{"formula": "Rh_2 adsorbed on O-for-N substituted TiN(111) (the next N layer fully replaced by O)", "case": "lowest heaped or upright form", "xc": "r2SCAN+rVV10", "remark": "an idealized termination", "minimum Rh-Rh interatomic distance in the cluster [Å]": 2.34, "shortest distance to a surface O atom [Å]": 2.26, "Q_Bader of the cluster [e]": 0.69, "Hirshfeld-partitioned net spin moment on the supported cluster [μB]": 4.6, "adhesion energy of the cluster to the support, without cluster relaxation energy (positive = attractive) [eV]": 1.71}
{"formula": "Rh_5 cluster on the clean α-Al₂O₃(0001) surface", "case": "lowest heaped or upright form", "xc": "r2SCAN+rVV10", "minimum Rh-Rh interatomic distance in the cluster [Å]": 2.34, "shortest distance to a surface O atom [Å]": 2.12, "Q_Bader of the cluster [e]": -0.23, "Hirshfeld-partitioned net spin moment on the supported cluster [μB]": 4.8, "adhesion energy of the cluster to the support, without cluster relaxation energy (positive = attractive) [eV]": 5.66}